Calculated properties

* free-standing (111) slab of polar orthorhombic (Pca21) Hf₀.₅Zr₀.₅O₂ with 8 cation layers, bare faces, alternately stacked Hf and Zr planes, polar direction parallel to c: r2SCAN+rVV10 (remark: not checked against measurements; the k-mesh can miss a band edge) electron affinity from the bulk CBM at the positive polar surface 1.20 eV, electron affinity (EA) based on the bulk conduction band edge, on the face with negative polarisation charge 4.31 eV
* free-standing (101) slab of polar orthorhombic (Pca21) HfO₂ with 8 cation layers, [001] polar axis, 1×2 in-plane cell, 1 OH⁻ per 73 Å² cell bound to the positive side, each balanced by one H⁺ bound to the negative side: one-shot HSE06 on r2SCAN+rVV10 orbitals and geometries (remark: not checked against measurements; sensitive to the arrangement of H; the k-mesh can miss a band edge) electron affinity from the bulk CBM at the positive polar surface 0.78 eV, electron affinity (EA) based on the bulk conduction band edge, on the face with negative polarisation charge 1.71 eV